Computed values

According to r2SCAN+rVV10, orthorhombic Zr$_3$InS in No. 63 has an E$_{form}$ of -0.98 eV per atom. At the DFT-r2SCAN level, tetragonal NbCuSi in No. 129 shows an E$_{form}$ of -0.53 eV per atom. According to r2SCAN+rVV10, Sr8P5F in P1 has an E$_{form}$ of -1.57 eV per atom. At the DFT-r2SCAN level, rhombohedral In$_3$CrO$_6$ in No. 148 shows an E$_{form}$ of -1.99 eV per atom. According to DFT-HSE06, Lu$_3$Al$_5$O$_{12}$ garnet has an E$_{form}$ of -3.39 eV per atom. According to r2SCAN+rVV10, monoclinic AgGa$_{15}$Bi$_8$P$_8$ in No. 5 has an E$_{form}$ of -0.15 eV per atom. At the DFT-r2SCAN level, defect chalcopyrite HgAl$_2$Te$_4$ shows an E$_{form}$ of -0.48 eV per atom. According to r2SCAN+rVV10, Cd2Sn2AsP3 in C2 has an E$_{form}$ of -0.17 eV per atom. According to DFT-r2SCAN, trigonal TiCr$_3$Al$_2$C$_2$ in No. 156 has an E$_{form}$ of -0.28 eV per atom. According to r2SCAN+rVV10, orthorhombic BaZn$_2$Sb$_2$ in No. 62 has an E$_{form}$ of -0.67 eV per atom. At the DFT-HSE06 level, tetragonal Ca$_8$Ti$_7$GeO$_{24}$ in No. 87 shows an E$_{form}$ of -3.14 eV per atom. According to r2SCAN+U, triclinic Ba$_8$LaCr$_7$F$_{40}$ in No. 1 has an E$_{form}$ of -3.69 eV per atom. According to DFT-r2SCAN, cubic Mo$_3$Zn$_2$AlN in No. 227 has an E$_{form}$ of -0.28 eV per atom. At the r2SCANh level, cubic La$_8$YCu$_7$O$_{24}$ in No. 221 shows an E$_{form}$ of -2.36 eV per atom. According to DFT-HSE06, monoclinic K$_2$Zn$_2$O$_3$ in No. 14 has an E$_{form}$ of -1.40 eV per atom. According to DFT-r2SCAN, orthorhombic AlSiCN in No. 31 has an E$_{form}$ of -0.91 eV per atom. At the DFT-HSE06 level, Ti3O3N2 in Cmcm shows an E$_{form}$ of -2.50 eV per atom. At the r2SCAN+rVV10 level, monoclinic PrAsO$_3$ in No. 14 shows an E$_{form}$ of -2.66 eV per atom. According to DFT-r2SCAN, triclinic K$_2$Ca$_4$USi$_4$O$_{16}$ in No. 2 has an E$_{form}$ of -3.17 eV per atom. According to DFT-r2SCAN, tetragonal RbCu$_2$Sb$_2$ in No. 139 has an E$_{form}$ of -0.16 eV per atom. At the DFT-r2SCAN level, YCoNi in Imma shows an E$_{form}$ of -0.20 eV per atom. At the r2SCAN+rVV10 level, 4H-ZnS in P63mc shows an E$_{form}$ of -0.97 eV per atom. In experiments on ZnS (phase not stated), the formation enthalpy is -205.98 kJ/mol (298.15 K). According to r2SCAN+rVV10, orthorhombic BaUSi$_2$O$_8$ in No. 63 has an E$_{form}$ of -3.26 eV per atom. According to DFT-r2SCAN, cubic Zr$_4$Rh$_2$N in No. 227 has an E$_{form}$ of -1.11 eV per atom.